## Zr2N2Te (P6_3/mmc, #194), -2% biaxial strain in the (0001) plane
r²SCAN results
average DOS within approximately ±0.2 eV of the Fermi level: 0.105 states/eV per atom
strain energy E_s: 13.08 meV/atom
average in-plane normal stress (+ tensile, − compressive): -6.441 GPa

## IrNiCuAl (F-43m, #216), on the lattice of IrPtCuAl
r²SCAN results
average DOS within approximately ±0.2 eV of the Fermi level: 0.449 states/eV per atom
avg. Fermi velocity v_F: 4.742 10⁵ m/s
spin polarisation in the vicinity of the Fermi level: -20.87 %
highest spin moment of any atom: 0.157 μ_B
ħω_p (directional average): 5.035 eV
direction-averaged ρλ: 12.46 10⁻¹⁶ Ω m²

## LaSb2B2N (I4/mmm, #139)
GGA-PBEsol results
average DOS within approximately ±0.2 eV of the Fermi level: 0.300 states/eV per atom
ħω_p (directional average): 6.044 eV
unscreened plasma energy in the basal plane: 7.096 eV
bare c-axis plasma frequency ω_p,c: 2.981 eV
direction-averaged ρλ: 12.74 10⁻¹⁶ Ω m²
ab-plane ρ × λ: 9.323 10⁻¹⁶ Ω m²

## SrHfIr2Al (I-4m2, #119)
v2-sregTM results
average DOS within approximately ±0.2 eV of the Fermi level: 0.530 states/eV per atom

## TiTaCSe2 (P3m1)
DFT-LDA results
average DOS within approximately ±0.2 eV of the Fermi level: 0.384 states/eV per atom

## antiperovskite Ni3ZnC, +0.8% biaxial strain in the (001) plane
HSE results
average DOS within approximately ±0.2 eV of the Fermi level: 0.595 states/eV per atom
strain energy E_s: 1.649 meV/atom
average in-plane normal stress (+ tensile, − compressive): 2.943 GPa

## CrMo3Ru2 (R-3m), +1.2% biaxial strain in the (11-20) plane
GGA-PBEsol results
average DOS within approximately ±0.2 eV of the Fermi level: 0.719 states/eV per atom
strain energy E_s: 5.854 meV/atom
average in-plane normal stress (+ tensile, − compressive): 5.394 GPa

## CuZn5 (R32)
r²SCAN results
average DOS within approximately ±0.2 eV of the Fermi level: 0.155 states/eV per atom

## SrAg2Y (Fm-3m), on the lattice of SrMg2Y
TPSS results
average DOS within approximately ±0.2 eV of the Fermi level: 0.925 states/eV per atom
avg. Fermi velocity v_F: 4.699 10⁵ m/s

## CdV4GaC2 (P-6m2, #187)
r2SCAN+SOC results
average DOS within approximately ±0.2 eV of the Fermi level: 0.489 states/eV per atom

## zincblende Sn0.5Ge0.5, at 0.5 GPa
TM results
average DOS within approximately ±0.2 eV of the Fermi level: 0.019 states/eV per atom

## AuSn2 (Pnnm)
AM05 results
average DOS within approximately ±0.2 eV of the Fermi level: 0.329 states/eV per atom

## Ba4PtP (P2/m), +1% biaxial strain in the (010) plane, other dimensions held
rSCAN results
average DOS within approximately ±0.2 eV of the Fermi level: 0.643 states/eV per atom

## ruthenium monosilicide (Immm, #71)
WC results
average DOS within approximately ±0.2 eV of the Fermi level: 0.413 states/eV per atom
avg. Fermi velocity v_F: 4.399 10⁵ m/s

## Ru2PtNi (Cmmm, #65), +0.8% biaxial strain in the (100) plane
DFT-LDA results
average DOS within approximately ±0.2 eV of the Fermi level: 1.472 states/eV per atom
avg. Fermi velocity v_F: 3.581 10⁵ m/s
strain energy E_s: 2.512 meV/atom
average in-plane normal stress (+ tensile, − compressive): 3.791 GPa

## HfNiCuIn (F-43m)
r2SCAN+rVV10 results
average DOS within approximately ±0.2 eV of the Fermi level: 0.387 states/eV per atom
avg. Fermi velocity v_F: 4.630 10⁵ m/s

## Mg2ScSn (P4/mmm), -1.2% biaxial strain in the (001) plane
SG4 results
average DOS within approximately ±0.2 eV of the Fermi level: 0.365 states/eV per atom
avg. Fermi velocity v_F: 6.544 10⁵ m/s
strain energy E_s: 2.968 meV/atom
average in-plane normal stress (+ tensile, − compressive): -1.888 GPa

## MoSi2-type Ti2Zn
r2SCAN+SOC results
average DOS within approximately ±0.2 eV of the Fermi level: 0.839 states/eV per atom
avg. Fermi velocity v_F: 3.048 10⁵ m/s

## Al3N2Sb (I-4m2)
HISS results
average DOS within approximately ±0.2 eV of the Fermi level: 0.270 states/eV per atom

## MgIrGa (I4mm, #107)
GGA-PBEsol results
average DOS within approximately ±0.2 eV of the Fermi level: 0.405 states/eV per atom
avg. Fermi velocity v_F: 3.402 10⁵ m/s

## Zr2AgAuZn2 (P-6m2)
HISS results
average DOS within approximately ±0.2 eV of the Fermi level: 0.532 states/eV per atom

## CaCo2SiSb (I4mm)
DFT-LDA results
average DOS within approximately ±0.2 eV of the Fermi level: 0.645 states/eV per atom

## MoVS2Se2 (P3m1, #156), at 2 GPa
DFT-LDA results
average DOS within approximately ±0.2 eV of the Fermi level: 0.465 states/eV per atom
spin polarisation in the vicinity of the Fermi level: -16.25 %
highest spin moment of any atom: 0.428 μ_B

## germanium carbide (Iba2, #45)
SG4 results
average DOS within approximately ±0.2 eV of the Fermi level: 0.030 states/eV per atom